Simulation summary

YbCmS3 (Cmcm) / r2SCAN / ytterbium 5d density of states at the Fermi energy per eV per ytterbium atom: 0.019 / ytterbium 4f density of states at the Fermi energy per eV per ytterbium atom: 1.63 / curium 6d projected DOS at the Fermi energy per eV per curium atom: 0.016 / curium 5f projected DOS at the Fermi energy per eV per curium atom: 0.021 / sulfur 3p density of states at the Fermi energy per eV per sulfur atom: 0.14
TiMoAs (P-62m) / r2SCAN / titanium 3d density of states at the Fermi energy per eV per titanium atom: 0.39 / molybdenum 4d density of states at the Fermi energy per eV per molybdenum atom: 0.54 / arsenic 4s density of states at the Fermi energy per eV per arsenic atom: 0.009 / arsenic 4p density of states at the Fermi energy per eV per arsenic atom: 0.072